At the HSE level, the potassium yttrium copper sulfide KY2CuS4 (Cmcm, No. 63) shows a computed band gap of 1.94 eV.
According to r²SCAN, intermetallic HfMn3 (P3m1, No. 156) has a computed band gap of 0.00 eV.
According to r2SCAN+rVV10, the vanadium telluride V3Te4 (C2/m, No. 12) has a ρ of 6.59 g/cc, a signed distance to the hull of all other phases (positive above) of 0 meV per atom, an E_coh per atom of 4.14 eV atom⁻¹ and a N(EF) of 0.18 per eV per atom.
At the r²SCAN level, the yttrium aluminum silicide Y2AlSi2 (Immm, No. 71) shows a net spin moment of 0.00 μB per atom.
At the r²SCAN level, intermetallic WFe (Pm-3m, No. 221) shows a maximum local magnetic moment of 2.27 μB, a magnetic polarization J of 0.83 T, an abs(P(EF)) of 35 % and an energetic preference for ferromagnetism over the lowest-lying alternative ordering of 13 meV per magnetic atom.
According to r2SCAN, for the best-conducting or the mean polarisation, intermetallic Mg2ZrSn (P4/mmm, No. 123) (remark: above a zero of ε1 at 1.19 eV that is too damped to count) has a lowest plasmon energy for the most conductive or the average polarisation of 14.00 eV.
At the r2SCAN+U level, the copper nickel manganese oxide CuNiMnO4 (P4322, No. 95) (temperature: 300, grain: 20) (remark: without scattering by spins) shows a lattice thermal conductivity along the most conductive direction at 300 K (BTE, r2SCAN+U) of 7.55 W/mK, an orientation-averaged κph at 300 K with all elements monoisotopic (Boltzmann transport, r2SCAN with a Hubbard U correction) of 5.64 W/mK, a lattice thermal conductivity along the a axis at 300 K from the Boltzmann transport equation with r2SCAN+U of 4.60 W/mK, a lattice thermal conductivity along the b axis at 300 K (BTE, r2SCAN+U) of 4.60 W/mK and a κL along c at 300 K (r2SCAN+U, phonon BTE) of 7.55 W/mK.
According to Boltzmann equation in PET-MAD, on a structure that the potential relaxed and DFT didn't, SrZnSnSe4 (Ama2) (temperature: 300) has a relative coherence contribution to the lattice thermal conductivity at 300 K (BTE, machine-learned potential) of 7.41 %, a 4-phonon scattering normalised by total scattering for heat-transporting modes at 300 K (phonon Boltzmann equation, MLFF) of 6.5 %, a phonon MFP at 50% of cumulative κL at 300 K from the Boltzmann transport equation with an MLIP of 26.1 nm, an aa component of the lattice thermal conductivity tensor at 300 K (phonon Boltzmann equation, ML interatomic potential) of 1.23 W/mK, a κL along b at 300 K (BTE, MLIP) of 1.43 W/mK and a κL,c(300 K) from MLIP + phonon BTE of 1.86 W/mK.